When Bi on the P site in ordered InAs<sub>0.25</sub>P<sub>0.75</sub> in P-43m, cubic (an ordered alloy, with the pure elements as reservoirs) is calculated with hybrid DFT (HSE06) (remark: not checked against measurements), the formation energy with Fermi level in mid gap is 1.12 eV, the most stable charge with Fermi level in mid gap is 0.00 e and the formation energy with Fermi level at valence band top (charge 0) is 1.12 eV.